When rutile GeO2 (under +6.75% shear between [100] and [001]) is calculated with PET-MAD-S 1.6 (machine-learned potential) (remark: without LO-TO splitting), the top zone-centre optical mode is 847 cm-1. Measurements on unstrained GeO2 (rutile, P42/mnm) find a highest zone-centre phonon of 870 cm⁻¹ (single crystal, B2g, Raman).
When CaGeP2 (#156) is calculated with PET-OMat-S (machine-learned potential) (remark: without LO-TO splitting), the top zone-centre optical mode is 406 cm-1.
When chalcopyrite AgAlSe2 (I-42d) (-4.5% biaxial strain in the (100) plane, other dimensions held) is calculated with DFT-PBE (remark: without LO-TO splitting), the top zone-centre optical mode is 382 cm-1.
When ZrGe3Si2N8 (#5) is calculated with PET-MAD-S 1.6 (machine-learned potential) (remark: without LO-TO splitting), the top zone-centre optical mode is 947 cm-1.